First-principles data

Within MACE-MPA-0 (machine-learned potential), Li2IrI6 (P-31m, No. 162) (remark: doubtful: it includes the strain energy of another functional's geometry) is found to have a formation energy per atom of -0.7 eV/atom.
Zr4Cu4SiGe3As4 (I-42m) was studied in r2SCAN, where its formation energy per atom equals -0.7 eV/atom.
BaCa2ZnSe4 (Cmcm) was studied in SCAN+rVV10 (remark: doubtful: it includes the strain energy of another functional's geometry), where its formation energy per atom equals -1.9 eV/atom.
Within HSE06, Ta3TiC3Si (Cm, No. 8) (remark: doubtful: it includes the strain energy of another functional's geometry) is found to have a formation energy per atom of -0.5 eV/atom.
Ba2AgIn2 (C2/m, No. 12) was studied in r2SCAN (remark: doubtful: it includes the strain energy of another functional's geometry), where its formation energy per atom equals -0.5 eV/atom.
Within r2SCAN+D3(BJ), SnAsSe3 (P6_3mc, No. 186) is found to have a formation energy per atom of -0.2 eV/atom.
Within SevenNet-l3i5 (machine-learned potential), SrCuMnSe3 (P21/m) is found to have a formation energy per atom of -0.9 eV/atom.
SrMn2F6 (P-31m, No. 162) was studied in PBEsol, where its formation energy per atom equals -2.8 eV/atom.
Within PBEsol+D3, TlAlSe2 (I4/mcm, No. 140) is found to have a formation energy per atom of -0.8 eV/atom.
Ba2ZnAl (R3m, No. 160) was studied in PBEsol, where its formation energy per atom equals -0.1 eV/atom.
Within LDA, CsSrBi (P4/nmm, No. 129) (remark: doubtful: it includes the strain energy of another functional's geometry) is found to have a formation energy per atom of -0.8 eV/atom.
Within LDA, K2CdGeSeS3 (Cm, No. 8) (remark: doubtful: it includes the strain energy of another functional's geometry) is found to have a formation energy per atom of -0.9 eV/atom.
Within MACE-MPA-0 (machine-learned potential), RuRh2Co2 (P3m1, No. 156) is found to have a formation energy per atom of 0.1 eV/atom.
Within MACE-MPA-0 (machine-learned potential), TaTi2Mo5 (P42/mmc) is found to have a formation energy per atom of -0.1 eV/atom.
Within PET-OMAD-S (machine-learned potential), ordered In0.7Ga0.1Al0.2P0.6As0.4 (C2, No. 5) is found to have a formation energy per atom of -0.3 eV/atom.
Within PET-OMat-S (machine-learned potential), Pb5Sn2S7 (P-1) is found to have a formation energy per atom of -0.5 eV/atom.